Simulation summary

HSE06 run on fergusonite YNbO4 in C2/c, -0.75% biaxial strain in the (010) plane finished: calculated band gap = 5.27 eV; vs experiment: unstrained YNbO4 (C2/c): band gap = 4.1 eV
SevenNet-0 (machine-learned potential) run on Sn₃Hf₃C₄Ge₂ in Pmm2 (remark: doubtful: it relaxed to a cell whose proportions differ from the given one's by over 8%) finished: volume = 19.6 Å³/atom
PBEsol run on orthorhombic tridymite (SiO2) in C2221, +0.8% biaxial strain in the (010) plane finished: strain energy per atom = 0.118 meV atom⁻¹, direction-averaged in-plane stress σip (positive for tension) = 0.249 GPa
HSE06 run on CaCrBr₆ in R3̄ finished: volume = 29.2 Å³/atom
LDA run on FePtCu in Imm2, moments aligned ↑↑↓ finished: mean density of states in a window of roughly ±0.4 eV centred on EF = 0.966 states/eV per atom, electron spin polarization in an energy window around EF = -5.03 %, highest spin magnetic moment among all atomic sites = 2.711 μ_B, total energy with respect to the ferromagnetically initialised state = 142.8 meV per Fe atom
WC run on CrRuFeGa in F-43m finished: magnetic moment per atom = 0.26 μB per atom
PBEsol run on YAuO₂ in P6₃/mmc (remark: doubtful) finished: hole effective mass mh* harmonically averaged over directions = 0.787 m₀
PET-OMat-S (machine-learned potential) run on CuCo₂Al₃ in I4/mmm (remark: without LO-TO splitting) finished: top zone-centre optical mode = 358 1/cm
r²SCAN run on HfTiZr2O2 in P1 finished: length of lattice vector a = 6.010 Å, b-axis lattice constant = 6.013 Å, c = 6.367 Å, mass per unit volume = 8.173 g/cc, average nearest-neighbor distance = 2.237 Å, d_min(Zr–first shell) = 2.253 Å
r²SCAN run on WAl12 in Im-3 finished: mean density of states in a window of roughly ±0.4 eV centred on EF = 0.315 states/eV per atom
optB88-vdW run on SrSc₂S₃O in Cmc2₁, +1.5% biaxial strain parallel to (001) finished: calculated band gap = 1.10 eV
r²SCAN run on CuSiBiS in R3m finished: E_form = -0.09 eV per atom
PBEsol run on Sc₃C₂ in R3̄m, at 10 GPa finished: mean density of states in a window of roughly ±0.2 eV centred on EF = 0.494 states/eV per atom
HSE06 run on LiZrNiIn in P4̄3m (remark: doubtful: it includes the strain energy of another functional's geometry) finished: E_form = -0.28 eV per atom
PBEsol run on Hf₄CdC₃ in P6₃/mmc, in the Ti₄CdC₃ lattice finished: calculated band gap = 0.00 eV
vdW-DF2 run on ordered BeSnP₁.₅Sb₀.₅ in C2 finished: hole effective mass mh* harmonically averaged over directions = 0.126 m₀, Hill shear modulus = 40.45 GPa, E_VRH = 97.73 GPa, ν (Hill average) = 0.208, longitudinal sound velocity vl (polycrystalline) = 5.143 km/s
MACE-MPA-0+D3(BJ) (machine-learned potential) run on SnSSe in Pm finished: volume = 24.0 Å³/atom
HISS run on Pd₆Cd in R3̄, in the Pd₆In lattice finished: calculated band gap = 0.00 eV
SevenNet-0 (machine-learned potential) run on ordered Ge₀.₅Si₃.₅C in R3m, (112̄0) biaxial strain, ε∥ = -1.5%, ε⊥ = 0 finished: strain energy per atom = 6.322 meV atom⁻¹, direction-averaged in-plane stress σip (positive for tension) = -4.299 GPa
r²SCAN run on YFeCd₅ in P4/mmm (remark: not the ground state) finished: K0 = 62 GPa
LDA run on nevskite (bismuth monoselenide) in P3̄m1 finished: E_form = -0.27 eV per atom; vs experiment: formation enthalpy = -46.1 kJ/mol (298.15 K)
PBEsol run on SrMoO3 in Imma, -0.75% uniaxial strain along [001] finished: volume = 12.3 Å³/atom
PET-MAD-S 1.6+D3(BJ) (machine-learned potential) run on ZnN₆ in C2, (001) biaxial strain, ε∥ = -3%, ε⊥ = 0 finished: strain energy per atom = 4.554 meV atom⁻¹, direction-averaged in-plane stress σip (positive for tension) = -1.889 GPa
PBEsol run on CoIrAgCu in Pmm2 finished: K0 = 202 GPa